Simulation summary

YIr2Ga2 (space group P4/nmm) / Meep, on r²SCAN / dense-line contrast of the mask: 95.5 % / mask's best-focus shift between two pitches: 6.7 nm
intermetallic BaPd2Al5 (space group Immm) / Meep, on r²SCAN / dense-line contrast of the mask: 94.0 % / mask's best-focus shift between two pitches: 13.0 nm
intermetallic TmRu (space group Pm-3m) / Meep, on r²SCAN / dense-line contrast of the mask: 92.9 % / mask's best-focus shift between two pitches: 9.6 nm
intermetallic Mg3Pd4Bi (space group R-3m) / Meep, on r²SCAN+rVV10 / dense-line contrast of the mask: 95.7 % / mask's best-focus shift between two pitches: 9.5 nm
intermetallic LaRhGa6 (space group P4/mmm) / Meep, on r²SCAN / dense-line contrast of the mask: 92.2 % / mask's best-focus shift between two pitches: 12.0 nm
CaSc4O6 (calcium scandium oxide) (space group Cmcm) / Meep, on r²SCAN / dense-line contrast of the mask: 99.9 % / mask's best-focus shift between two pitches: 13.3 nm
Sr3Ca3Ru4O14 (strontium calcium ruthenium oxide) (space group P1) / Meep, on r²SCAN / dense-line contrast of the mask: 99.9 % / mask's best-focus shift between two pitches: 8.4 nm
intermetallic Mg3RhSn (space group Cmcm) / Meep, on r²SCAN / dense-line contrast of the mask: 93.2 % / mask's best-focus shift between two pitches: 14.8 nm
intermetallic Na2Pd3Sn5 (space group Cmc2_1) / Meep, on r²SCAN / dense-line contrast of the mask: 93.4 % / mask's best-focus shift between two pitches: 12.7 nm
intermetallic TmMn2 (space group P6_3/mmc) / Meep, on r²SCAN / dense-line contrast of the mask: 95.5 % / mask's best-focus shift between two pitches: 9.1 nm
SrPd3Bi2 (space group C2/m) / Meep, on r²SCAN / dense-line contrast of the mask: 95.2 % / mask's best-focus shift between two pitches: 8.2 nm
Mn3Al5 (space group I4/mmm) / Meep, on r²SCAN / dense-line contrast of the mask: 91.4 % / mask's best-focus shift between two pitches: 11.4 nm